We ran r2SCAN on O on N's site next to interstitial F in wurtzite GaN (space group P63mc) (charge 0, Cs symmetry, local vibrational mode: the 5th highest of 5, shared by the defect's O and F, in a phonon gap) and found that its fraction of the mode's kinetic energy localized on the defect's F atom is 0.37, its fraction of the mode's kinetic energy localized on the defect's O atom is 0.35, its squared amplitude of the normalized mass-weighted eigenvector on a Ga atom 1.87 Å from the defect O is 0.06, its higher of the kinetic energy distribution (KED) fractions for the 2 gallium atoms 2.00 Å from the defect's oxygen is 0.04, its fraction of the mode's kinetic energy on a Ga atom 2.00 Å from the defect's O atom (smaller fraction of 2 such atoms) is 0.04 and its squared amplitude of the normalized mass-weighted eigenvector on a Ga atom 1.91 Å from the defect F is 0.03.